{"compound": "K2Pb(OH)6", "space_group": "R-3, #148", "method": "r2SCAN+rVV10", "D_calc [g/cm³]": 4.04, "formation energy with respect to competing phases [meV/atom]": -28, "cohesive energy of the solid [eV per atom]": 3.71}
{"compound": "NaIrS2", "space_group": "Fd-3m, #227", "method": "DD-r2SCANH with spin-orbit coupling", "calculated bandgap [eV]": 2.32}
{"compound": "RuZnH2", "space_group": "R-3m", "method": "r²SCAN", "atomic volume [Å^3/atom]": 8.3}
{"compound": "Nb2Pt", "space_group": "Cmmm", "method": "r²SCAN", "atomic volume [Å^3/atom]": 17.0}